DFT (r2SCAN) run on cubic TiN (titanium nitride) (Fm-3m), Nb hopping between interstitial positions finished: q_Bader(Nb) at the transition state = 1.18 e, Nb magnetic moment at the saddle point = 0 μ_B, defect relaxation volume in the saddle-point configuration = 27.3 Å^3, shortest Nb–N separation in the transition-state geometry = 2.00 Å, shortest Nb–Ti separation in the transition-state geometry = 2.23 Å
DFT (r2SCAN) run on cubic RuSi (ruthenium monosilicide) (Pm-3m), Nb diffusion by exchange with a vacancy, on Si's site, paired with a vacancy of Si finished: q_Bader(Nb) at the transition state = 1.35 e, Nb magnetic moment at the saddle point = 0 μ_B, defect relaxation volume in the saddle-point configuration = 7.8 Å^3, shortest Nb–Ru separation in the transition-state geometry = 2.30 Å, shortest Nb–Si separation in the transition-state geometry = 2.92 Å
DFT (r2SCAN) run on tetragonal TiAlN2 (I41/amd), Nb-on-Al substitution, an ordered alloy finished: q_Bader(Nb) = 1.73 e, Nb site moment, m(Nb) = 0 μ_B, relaxation volume ΔV_rel = 4.9 Å^3, d_min(Nb-N) = 2.12 Å
DFT (r2SCAN) run on 2H-MoS2 (P63/mmc), Nb on Mo's site next to a vacancy of S, 2H polytype, at the measured lattice, charge -1, atom: Nb with 5 S at 2.41 to 2.43 Å and 2 Mo at 3.09 Å, part of the defect (remark: the vacancy's electrons may be shared out unevenly) finished: ground-state Bader charge of Nb = 1.49 e